Task: estimate the DFT (r2SCAN) result for an H atom (neighbours Ga at 1.68 Å (which has 3 O), Zn at 1.75 Å (3 O); nearest O at 2.79 and 2.98 Å) at an O vacancy holding one H (charge +1; as H on metal; the missing O was bonded to 1 Ga and 2 Zn; nearest metals Ga at 1.8 Å, Zn at 1.9 Å, Zn at 2.6 Å, Zn at 3.4 Å and Ga at 3.4 Å) in amorphous gallium zinc oxide with an atomic Ga:Zn ratio of 1:2 (remark: such values missed their lab check, which had only other elements; a learned potential made the glass).
Answer: ²H NMR quadrupolar coupling parameter C_Q 0.070 MHz and η (EFG) 0.27